Computed values

When the band of the O-H stretch of OH bonded to Hf (the highest in wavenumber of 3 such; one mode per cell) at the reacting site before the step Hf-O-H* + ZnEt2 → Hf-O-ZnEt* + C2H6 (earlier: HfCl4 binds at O-H and loses Cl as HCl, then H2O replaces the grafted group's Cl with OH, releasing HCl (three times)) on α-cristobalite SiO2(101) surface with 4.9 single silanol groups per nm² (simulation cell of 1.6 nm²) is calculated with rev-vdW-DF2, the bond length averaged over the stretching bonds is 0.964 Å.